Q: What does r2SCAN + T-matrix and Boltzmann transport give for Te_C in zincblende SiC (defect charge +2, conc. 1E20 cm-3, temp. 300 K, relaxation-time approx., w/o free-carrier scattering) (remark: this method missed its lab check on dopants that give free carriers; the defect's scattering is probably a little low; may not be converged in the phonon mesh)?
A: The phonon frequency (below which 50% of the heat is carried) is 2.1 THz and the phonon mean free path (below which 50% of the heat is carried) is 1200 nm.

Task: estimate the PBEsol (partly with r2SCAN force constants) + T-matrix and Boltzmann transport result for Y_C in cubic diamond (C) (defect charge -1, conc. 1E20 cm-3, temp. 300 K, relaxation-time approx., w/o free-carrier scattering) (remark: the same calculation in r2SCAN missed its lab check on dopants that give free carriers; from a small supercell, whose images affect the defect strongly).
Answer: phonon frequency (below which 50% of the heat is carried) 11 THz and phonon mean free path (below which 50% of the heat is carried) 120 nm

Q: What does PBEsol (partly with r2SCAN force constants) + T-matrix and Boltzmann transport give for P on N's site in wurtzite AlN (P63mc) (charge +1, 1 unpaired electron, no free-carrier scattering, 1e20 defects/cm³, 300 K, relaxation-time approximation) (remark: the same calculation in r2SCAN missed its lab check on dopants that give free carriers; the defect's scattering is probably a little low; leaves out scattering by the defect's spin or reorientation; sensitive to a small gap between the defect's levels)?
A: The phonon frequency (below which 50% of the heat is carried) is 5.8 THz and the phonon mean free path (below which 50% of the heat is carried) is 69 nm.